Calculated properties

In experiments on unstrained CuInTe2 (I-42d), the band gap is 0.96 eV. When CuInTe2 in Pmn21 (-3% biaxial strain in the (001) plane) is calculated with HSE06, the computed min. direct gap is 0.381 eV, the E(ε) − E(0) is 10.42 meV per atom and the average in-plane stress (tensile positive) is -1.865 GPa. When Pb2CN2Cl2 in C2/m, No. 12 is calculated with PBEsol, the computed min. direct gap is 2.322 eV. When C2H8N6NiS2 in P21/c (at 1 GPa) is calculated with DD-r²SCANH, the computed min. direct gap is 4.820 eV. We ran vdW-DF-C09 on K2BaSnI6 (potassium barium tin iodide) in R3, No. 146 (at 4 GPa) and found that its computed min. direct gap is 2.716 eV. When ScAlO3 in P63/mmc is calculated with r2SCAN, the computed min. direct gap is 3.734 eV. When Hf3ZrO8 in Amm2 (+2% biaxial strain in the (001) plane) is calculated with HSE06, the computed min. direct gap is 5.795 eV. We ran AM05 on Li2PbGeSe4 in I-42m and found that its computed min. direct gap is 1.552 eV. We ran HSE06 on SrPtH4 (strontium platinum hydride) in Immm, No. 71 ([001]–[100] shear strain: +2.25%) and found that its computed min. direct gap is 2.942 eV, its reciprocal of the direction-averaged inverse hole effective mass is 0.577 m_0, its E(ε) − E(0) is 0.233 meV per atom and its shear component of the stress tensor is 0.268 GPa. We ran r²SCANh on C6H6O4 in P2_1, No. 4 and found that its computed min. direct gap is 4.469 eV. When La2GeI2 in R-3m, No. 166 is calculated with r²SCAN+rVV10, the computed min. direct gap is 0.580 eV. We ran GW (G0W0 from r²SCAN) on HfZrMo4O16 (hafnium zirconium molybdenum oxide) in C2, No. 5 and found that its computed min. direct gap is 4.683 eV and its median energy of optical excitations is 8.624 eV. When C3H3IO2 in Cmce, No. 64 (at 0.5 GPa) is calculated with LDA, the computed min. direct gap is 2.498 eV.